DFT results

* CdMgO₆Zn₄, thin film exposing the (100) face, ~13 Å thick ({001} of the parent tetragonal lattice), outermost Zn replaced by Sn: TASK VBM depth below vacuum 5.26 eV
* HgIn₄P₄S(112̄0) surface (R3m), 4.2 Å thick film: N12-SX VBM depth below vacuum 5.82 eV
* InSb₅Te₉ (Cm), 2D slab, 1 monolayer: r²SCAN+D3(BJ) (remark: doubtful) VBM depth below vacuum 5.12 eV
* PbS2 (Pnnm), (010) surface, 10.5 Å film: DFT (PBEsol) VBM depth below vacuum 4.25 eV
* Cs₂F₆IrK(110) surface (Fm3̄m), 9.6 Å thick film: r²SCAN+SOC VBM depth below vacuum 3.84 eV
* ScAgTe2 (R3m), (11-20) surface, 4.2 Å film: DFT (PBEsol) VBM depth below vacuum 5.53 eV
* AcFI2, Br substituting for I in a sheet, 1 in 18: r2SCAN meta-GGA VBM depth below vacuum 7.03 eV
* GaInO₆W(100) surface (P4̄2₁m), 9.4 Å thick film: r²SCAN+rVV10 VBM depth below vacuum 7.71 eV
* Cd₆Se₅Te(101̄0) surface (P31m), 6.5 Å thick film: DFT (PBEsol) VBM depth below vacuum 5.73 eV
* SeSr₆Te₅(010) surface (C2/m), 20.8 Å thick film: HSE06 hybrid DFT VBM depth below vacuum 4.69 eV
* AlSbTeZn(112̄0) surface (R3m), 4.3 Å thick film: TM VBM depth below vacuum 5.32 eV
* NaO₆Pb₂Ru(001) surface (P2₁/c), 4.0 Å thick film: r2SCAN meta-GGA VBM depth below vacuum 5.27 eV
* Sr2Sn3O8 (C2/m), (110) surface, 16.7 Å film: HSE06 hybrid DFT VBM depth below vacuum 6.46 eV
* Li₂Se₄SnSr(100) surface (I4̄2m), 7.0 Å thick film: HSE06 hybrid DFT VBM depth below vacuum 6.90 eV
* CdHg₂Te₃(010) surface (Cc), 6.9 Å thick film: DFT (PBEsol) VBM depth below vacuum 4.94 eV
* ReTe₂, neutral tellurium vacancy defect (site 3 of 4) in a sheet, calculated in a cell of 36 atoms: DFT (PBEsol) VBM depth below vacuum 4.48 eV